Simulation summary

gadolinium cobalt aluminum germanide Gd₂CoAl₄Ge₂ [No. 139] by N12 → density of states within about 0.2 eV of the Fermi energy 0.646 states/eV per atom, spin polarization around the Fermi energy -56.65 %, maximum site-projected spin moment 6.668 μ_B
ZnC₂N₂S₂ [No. 15] by r2SCAN → harmonic mean of the directional hole effective masses 1.303 m_e
copper cadmium indium selenide Cu₂CdIn₂Se₅ [No. 8], (001) plane strained biaxially by +1.6% by r2SCAN → largest In–ligand distance in the first coordination shell 2.657 Å, strain perpendicular to the (001) plane -2.042 %
lanthanum palladium silicide LaPd₄Si [No. 65] by r2SCAN → density of states within about 0.2 eV of the Fermi energy 0.426 states/eV per atom
PbSn4Se5 [I4/m] by PBEsol → volume per atom 26.8 A^3/atom
potassium ruthenium oxide KRuO₃ [No. 148] by r2SCAN+rVV10 → computed energy band gap 0.00 eV
Ag₂ZnGeSe₄ [No. 31] by HSE06 → calculated density 5.532 g/cm3, ⟨d_NN⟩ 2.445 Å, cell length a 7.929 Å, b-axis length 7.411 Å, c-axis lattice parameter 6.841 Å, average Ag-site bond length (4 nearest neighbors) 2.660 Å
lead molybdenum tungsten oxide Pb₂MoWO₈ [No. 82] by PBEsol → ΔH_f -1.92 eV atom⁻¹